First-principles data

LDA predicts that monoclinic Ge3S5Se [Cm] (remark: doubtful: it includes the strain energy of another functional's geometry) has a formation energy per atom of -0.31 eV per atom.

HSE06 predicts that In2S3 [R-3c] (-1% biaxial strain in the (11-20) plane) has a theoretical smallest valence-to-conduction band gap at the same k-point of 1.743 eV, an E_strained − E_unstrained of 1.675 meV per atom and an avg. in-plane stress (+ = tension) of -1.224 GPa. In the lab, unstrained In2S3 (β, tetragonal, spinel type, I41/amd) shows a smallest direct gap of 2.03 eV.

PET-MAD-S 1.6 (machine-learned potential) gives tetragonal TiPtCu [P4/nmm] a G_Hill of 42.50 GPa, a Young's modulus E in the Hill approximation of 116.3 GPa, an elastic stiffness constant C11 of 163.6 GPa, an elastic stiffness constant C12 of 152.5 GPa, an elastic stiffness constant C13 of 111.2 GPa and an elastic stiffness constant C33 of 256.4 GPa.

PBEsol gives rhombohedral MgCdC2N4 [R-3m] (1/1 SL) a bulk modulus of 99 GPa.

optB88-vdW gives rhombohedral K2LiAs [R3m] (remark: doubtful: it relaxed to a cell whose proportions differ from the given one's by over 8%) an elastic stiffness constant C13 of 7.64 GPa, an elastic stiffness constant C33 of 14.18 GPa, an elastic stiffness constant C44 of 10.95 GPa, a ν_H of 0.212, a longitudinal sound velocity v_l (polycrystalline) of 3.575 km/s and a polycrystalline transverse sound velocity of 2.162 km/s.

r2SCAN predicts that hexagonal Au5In [P-62m] has a formation energy per atom of -0.10 eV per atom.

r2SCAN gives trigonal PbGe4Si [P3m1] a formation energy per atom of 0.16 eV per atom.

vdW-DF2 gives tetragonal Ta2W2Cu [I4/mmm] a formation energy per atom of 0.07 eV per atom.

r2SCAN predicts that NaAuBaTeSe [P2] has an electron band mass of 0.46 mₑ.

PET-OMat-S (machine-learned potential) predicts that orthorhombic HfRuNiZn [Pmmm] has a volume per atom of 14.6 Å³/atom.

r2SCAN+D4 gives monoclinic Bi2Se2IBr [Pm] (remark: doubtful: it includes the strain energy of another functional's geometry) a ΔH_mix relative to BiSeI (P21/m) and BiSeBr (P21/m) of 0.471 meV per atom.

PBEsol0+SOC gives rhombohedral CdZn3SiO6 [R3m] a volume per atom of 11.0 Å³/atom.

MACE-MPA-0 (machine-learned potential) gives cubic PtPN [P213] a volume per atom of 12.8 Å³/atom.

r2SCAN predicts that BaIn2 [Imma] has a theoretical E_gap of 0.00 eV.

PBEsol predicts that hexagonal NaBC [P63/mmc] (biaxially strained by -1.5% in the (0001) plane) (remark: doubtful) has an ε(0) of 11.5.

HSE06 predicts that TiCrC2 [R3m] has a volume per atom of 9.0 Å³/atom.

SevenNet-0 (machine-learned potential) gives tetragonal BaScPt2Zn [I-4m2] a formation energy per atom of -0.88 eV per atom.

HSE12+SOC predicts that rhombohedral Lu2OSeF2 [R-3m] (biaxially strained by +1% in the (11-20) plane) has a theoretical E_gap of 3.86 eV.

r2SCAN predicts that Mg2Zn5S7 [R3m] (remark: without LO-TO splitting) has an ω_max(Γ) of 420 1/cm.

HSE06 gives lithium niobite (LiNbO2) (remark: without LO-TO splitting) an ω_max(Γ) of 734 1/cm.

HSE06 predicts that trigonal CdZn3S3Te [P3m1] has a lattice parameter a of 4.045 angstrom, a lattice parameter c of 13.28 angstrom, a density of 4.699 g/cm³, an average nearest-neighbor distance of 2.416 angstrom, a smallest first-neighbour distance of sulfur of 2.331 angstrom and a distance from S to its farthest first-shell neighbor of 2.547 angstrom.

PBEsol predicts that Be2CdS2Se [Cmc21] has a directionally averaged hole effective mass (harmonic mean) of 0.420 mₑ, a G_Hill of 38.25 GPa, a Young's modulus E in the Hill approximation of 98.73 GPa, a ν_H of 0.290 and a longitudinal sound velocity v_l (polycrystalline) of 5.525 km/s.

r2SCAN+SOC gives Pt4Pd6LiCu [I4/mmm] a formation energy per atom of -0.11 eV per atom.

r2SCAN predicts that Pt2Mo-type VNi2 [Immm] (under uniaxial strain of +3% in the [001] direction) has a frequency of the lowest Γ-point optical mode (negative values denote imaginary frequencies) of 195.5 1/cm.